r2SCAN+rVV10 predicts that two Sc atoms substituting for Al, paired, at the 180° domain wall on (10-10) in wurtzite AlN (the zigzag inversion boundary IDB*, charge 0, defect at (0.333, 0.667, 0) and (-0.333, 0.333, -0.5) of the non-polar parent's cell, one defect per 93 Å² of wall) has a d_min(Sc) at the lowest-energy domain-wall site of 2.02 angstrom, a Bader partial charge of the scandium atom at its most favorable site at the domain wall of 1.88 e, a shortest Sc bond length in the preferred domain of 2.03 angstrom and a Bader charge of Sc in its preferred domain of 1.88 e.
RPBE//rev-vdW-DF2 predicts that the formation of CHCHCHCHCH(ad) from an adsorbed Cp ligand on (111)-oriented nickel (remark: not checked against measurements) has a reaction energy for separately adsorbed reactants and products of 0.70 eV.
r2SCAN+rVV10 predicts that a freestanding (-111)-oriented monoclinic HfO2 (P21/c) thin film with a thickness of 6 cation layers (bare, doped with 1 Zr for Hf per 44 Å² cell, dopants in the middle layers) (remark: not checked against measurements) has a ⟨ECoN⟩ of Zr of 6.7, a mean zirconium bond length ⟨d⟩ of 2.136 angstrom, a ⟨q_Bader⟩ of Zr of 2.68 e and an average bond vector change in regions remote from the dopants of 0.00 angstrom.
RPBE on r2SCAN geometries predicts that Si dissolved in titanium trialuminide (TiAl3) (I4/mmm) (rich limits set by the pure elements or spontaneous vacancies, ignoring other compounds) (remark: the same calculation in r2SCAN missed its lab check; this route is in doubt) has an equilibrium activation energy for diffusion by the Al vacancy mechanism, relative to its most stable site (Ti-rich limit) of 2.62 eV and a Q (V_Al mechanism, equilibrium, Al-rich, from the most stable site) of 3.14 eV.
rev-vdW-DF2 predicts that an ordered monolayer of the sulfonic acid C4H10O3S (R-SO3H → RSO3* + ½ H2, R = butyl) on Ru(0001) (clean surface) (4.54 molecules per nm², 2 per cell) (remark: this kind of calculation missed its lab check; such changes were mostly too negative) has an overlayer-induced change in work function ΔW of -3.07 eV.
harmonic transition-state theory on optB88-vdW//rev-vdW-DF2 predicts that the reaction of adsorbed H2O with adsorbed I to form adsorbed HI and adsorbed OH on the Si-terminated (111) facet of CoSi2 (remark: the same calculation in rev-vdW-DF2 missed its lab check on barriers; no saddle, and the path may rise further) has a log10 of the forward rate constant in site⁻¹ s⁻¹ at 200 °C and unit coverages of 7.8, a log10 of the forward rate constant in site⁻¹ s⁻¹ at 300 °C and unit coverages of 8.5, a log10 of the forward rate constant in site⁻¹ s⁻¹ at 400 °C and unit coverages of 9.0 and a log10(k_rev/s⁻¹) at 300 °C, per site at unit coverages of 12.2.
RPBE//r2SCAN+rVV10 predicts that the removal of one surface atom as SiF4(g) on α-quartz SiO2(0001) with a geminal silanol density of 9.7 nm⁻², after 9.7 nm⁻² of surface OH was swapped for F (1.44 nm² cell) (remark: not checked against measurements; an upper bound) has a removal energy at the easiest site found, with any ligands taken from the surface of 4.76 eV.
r2SCAN gives an O atom (bonded to 3 In; 3.52 Å from the defect) at an O vacancy holding one H (charge +1; as H on metal; the missing O was bonded to 3 In; nearest metals In at 2.1 Å, In at 2.2 Å, In at 2.3 Å, In at 3.5 Å and In at 3.8 Å) in amorphous indium gallium zinc oxide with an atomic ratio of In:Ga:Zn = 10:1:1 (remark: such values missed their lab check; a learned potential made the glass) a C_Q(¹⁷O) of 5.33 MHz and an EFG asymmetry parameter η of 0.41.